First-principles data

We ran r2SCAN-D4/SMD//B3LYP-D4 on the breaking of the Mo-O bond in a cluster model of MoO$_{3}$, MoO$_{2}$(OH)-OMoO$_{2}$OH, on reaction with F⁻ in the aqueous phase (1 M etchant, 3 more waters treated explicitly, bond from the metal to the incoming group forms first) (remark: this method missed its lab check; the change with temperature is unreliable; the vibrations don't confirm a saddle; the metal has fewer neighbors than in many solids, so may react far more easily than its film; the metal may hold too few waters; ωB97M-V's barriers on metals are below measured ones; forms with a further bridge, which can be much lower, were left out) and found that its log10 of the Eyring rate per bond in s⁻¹ (80 °C, 1 mol/L of etchant) is 9.7.
When the V$_{O}$–V$_{O}$ center in m-ZrO$_{2}$ (charge +1, spin 1/2, on the O site with 4 Zr at a mean 2.21 Å and the O site with 3 Zr at a mean 2.09 Å, about C1 symmetry, nucleus: O with 4 Zr at 2.14 to 2.30 Å, 6.09 Å from the atom with the most spin) is calculated with DD-PBE0 on HSE06 geometries, the isotropic ¹⁷O hyperfine coupling a is -12.4 MHz, the axial ¹⁷O hyperfine coupling b (A∥ = a + 2b) is -1.37 MHz, the quadrupole coupling eQVzz/h of ¹⁷O is -1.00 MHz and the net spin on the atom (in its Voronoi cell) is 0.010 electrons.
When the reaction Al(dmap)Cl2* → AlCl2* + dmap* on Al-terminated θ-CuAl2(001) (dmap: 1-dimethylamino-2-propoxide) is calculated with rev-vdW-DF2 (remark: this method missed its lab check), the activation barrier from the adsorbed reactant is 1.73 eV and the energy of the transition state relative to the gas-phase reactant is -0.12 eV.
We ran PBE0-D3(BJ) on r2SCAN+rVV10 geometries on the reaction Si-O + HF → Si-F + H-O of one molecule with one Si-O bond in glassy SiO$_{2}$ (minimum encountered when sampling such bonds) (remark: barely checked against measurements; a learned potential made the glass; probably about 0.2 eV too low, to judge by coupled cluster on molecules) and found that its transition-state energy (relative to the free gas and the empty glass) is 0.57 eV.